Simulation summary

A 2D slab of NbS4Sn was studied in DFT (r2SCAN), where its density of states within about 0.2 eV of the Fermi level equals 0.449 states/eV per atom. orthorhombic O4PV [Cmmm] (keeping the PNbO4 lattice) was studied in DFT-PBEsol, where its density of states within about 0.2 eV of the Fermi level equals 0.384 states/eV per atom and its spin polarisation near the Fermi level equals 79.22 %.